First-principles data

## SrCaAuN [Cmcm, #63]
r²SCAN results
minimum Ca–N interatomic distance: 2.43 angstrom
minimum Sr–N interatomic distance: 2.56 angstrom
first-neighbor distance r(Au–Au): 2.93 angstrom

## Na₃Nd₂ErTe₆ [C2/m, #12]
r2SCAN+rVV10 results
minimum Er–Te interatomic distance: 3.07 angstrom
minimum Nd–Te interatomic distance: 3.16 angstrom
minimum Na–Te interatomic distance: 3.19 angstrom

## TaTe₃ [Cmcm, #63]
r2SCAN+rVV10 results
minimum Ta–Te interatomic distance: 2.79 angstrom

## La₂ScRh₄P₃ [P-4m2, #115]
r²SCAN results
minimum Rh–P interatomic distance: 2.40 angstrom
minimum Sc–Rh interatomic distance: 2.61 angstrom
minimum La–P interatomic distance: 3.09 angstrom

## ScTa₂NbC₄ [P2/m, #10]
r²SCAN results
minimum Ta–C interatomic distance: 2.21 angstrom
minimum Nb–C interatomic distance: 2.26 angstrom
minimum Sc–C interatomic distance: 2.27 angstrom

## K₂CdBiH [P2₁/m, #11]
r2SCAN+rVV10 results
minimum Cd–H interatomic distance: 1.92 angstrom
minimum K–H interatomic distance: 2.94 angstrom
minimum Cd–Bi interatomic distance: 2.95 angstrom

## CsC4O3SF9 [P21]
r2SCAN+rVV10 results
minimum C–F interatomic distance: 1.33 angstrom
minimum O–S interatomic distance: 1.45 angstrom
minimum Cs–O interatomic distance: 2.99 angstrom

## LaNpBr₆ [P-6, #174]
r2SCAN+rVV10 results
minimum Np–Br interatomic distance: 3.06 angstrom
minimum La–Br interatomic distance: 3.09 angstrom

## SrPdGe₂Si [I4mm, #107]
r²SCAN results
minimum Pd–Si interatomic distance: 2.41 angstrom
minimum Pd–Ge interatomic distance: 2.53 angstrom
minimum Sr–Si interatomic distance: 3.31 angstrom

## CsTiPS5 [P-1]
r2SCAN+rVV10 results
minimum P–S interatomic distance: 1.98 angstrom
minimum Ti–S interatomic distance: 2.30 angstrom
minimum Cs–S interatomic distance: 3.50 angstrom

## Zr₄TiFe₅ [P4/mmm, #123]
r²SCAN results
minimum Ti–Fe interatomic distance: 2.66 angstrom
minimum Zr–Fe interatomic distance: 2.76 angstrom

## YCr₃Fe₉ [Imm2, #44]
r²SCAN results
first-neighbor distance r(Cr–Cr): 2.28 angstrom
first-neighbor distance r(Fe–Fe): 2.40 angstrom
minimum Cr–Fe interatomic distance: 2.44 angstrom
minimum Y–Fe interatomic distance: 3.00 angstrom

## YScAsTe [R3m, #160]
r2SCAN+rVV10 results
minimum Sc–As interatomic distance: 2.69 angstrom
minimum Y–As interatomic distance: 2.86 angstrom
minimum Sc–Te interatomic distance: 3.00 angstrom

## ZrNiSb [P-6m2, #187]
r²SCAN results
minimum Ni–Sb interatomic distance: 2.40 angstrom
minimum Zr–Sb interatomic distance: 3.04 angstrom

## SrIrIn₃ [Pnma, #62]
r²SCAN results
minimum Ir–In interatomic distance: 2.66 angstrom
minimum Sr–In interatomic distance: 3.35 angstrom

## YAgF₄ [I4₁/amd, #141]
r²SCAN results
minimum Y–F interatomic distance: 2.30 angstrom
minimum Ag–F interatomic distance: 2.51 angstrom

## VFeIrZn [F-43m, #216]
r²SCAN results
minimum Fe–Zn interatomic distance: 2.57 angstrom
minimum V–Fe interatomic distance: 2.57 angstrom
minimum V–Ir interatomic distance: 2.57 angstrom

## Bi₂HgPuO₈ [Cmmm, #65]
r²SCAN results
minimum Pu–O interatomic distance: 1.97 angstrom
minimum Hg–O interatomic distance: 2.08 angstrom
minimum Bi–O interatomic distance: 2.29 angstrom

## CaCu₃Si₂ [C2/m, #12]
r²SCAN results
minimum Cu–Si interatomic distance: 2.32 angstrom
minimum Ca–Si interatomic distance: 3.06 angstrom

## Cs₃PaPu₂Te₆ [C2/m, #12]
r2SCAN+rVV10 results
minimum Pa–Te interatomic distance: 3.12 angstrom
minimum Pu–Te interatomic distance: 3.20 angstrom
minimum Cs–Te interatomic distance: 3.78 angstrom

## Zr₄CoAg [P4/mcc, #124]
r²SCAN results
minimum Zr–Co interatomic distance: 2.69 angstrom
first-neighbor distance r(Ag–Ag): 2.73 angstrom

## BaSr₂Pt₇B₂ [R-3m, #166]
r²SCAN results
minimum Pt–B interatomic distance: 2.18 angstrom
first-neighbor distance r(Pt–Pt): 2.79 angstrom
minimum Ba–Pt interatomic distance: 3.20 angstrom
minimum Sr–Pt interatomic distance: 3.30 angstrom

## Mg2InGa [Fm-3m]
r²SCAN results
minimum Mg–Ga interatomic distance: 3.00 angstrom
minimum Mg–In interatomic distance: 3.00 angstrom

## C₈H₈N₄S [P-1, #2]
r2SCAN+rVV10 results
minimum H–N interatomic distance: 1.02 angstrom
minimum C–H interatomic distance: 1.08 angstrom
minimum C–N interatomic distance: 1.32 angstrom
first-neighbor distance r(C–C): 1.39 angstrom
minimum C–S interatomic distance: 1.67 angstrom

## BaNiMo₂O₈ [R-3, #148]
r2SCAN+U results
minimum Mo–O interatomic distance: 1.76 angstrom
minimum Ni–O interatomic distance: 2.06 angstrom
minimum Ba–O interatomic distance: 3.00 angstrom

## Tl₂CuCdCl₆ [I4/m, #87]
r2SCAN+rVV10 results
minimum Cu–Cl interatomic distance: 2.28 angstrom
minimum Cd–Cl interatomic distance: 2.53 angstrom
minimum Tl–Cl interatomic distance: 3.27 angstrom

## Mn₂InTaO₆ [R3, #146]
r2SCAN+U results
minimum Ta–O interatomic distance: 1.95 angstrom
minimum Mn–O interatomic distance: 2.09 angstrom
minimum In–O interatomic distance: 2.11 angstrom

## VNi₆Cu₂ [P-62m, #189]
r²SCAN results
minimum Ni–Cu interatomic distance: 2.37 angstrom
minimum V–Ni interatomic distance: 2.38 angstrom

## CuMnF6 [P-1]
r2SCAN+U results
minimum Mn–F interatomic distance: 1.80 angstrom
minimum Cu–F interatomic distance: 1.90 angstrom

## Sc₂Ru₄GaAl [P4/mmm, #123]
r²SCAN results
minimum Ru–Al interatomic distance: 2.67 angstrom
minimum Sc–Ru interatomic distance: 2.67 angstrom
minimum Ru–Ga interatomic distance: 2.68 angstrom

## Fe₄Co₄Ni₅ [I4/m, #87]
r²SCAN results
minimum Fe–Ni interatomic distance: 2.44 angstrom
first-neighbor distance r(Co–Co): 2.45 angstrom
first-neighbor distance r(Ni–Ni): 2.46 angstrom

## ZrNbPd [P4/nmm, #129]
r²SCAN results
minimum Zr–Pd interatomic distance: 2.77 angstrom
first-neighbor distance r(Nb–Nb): 2.78 angstrom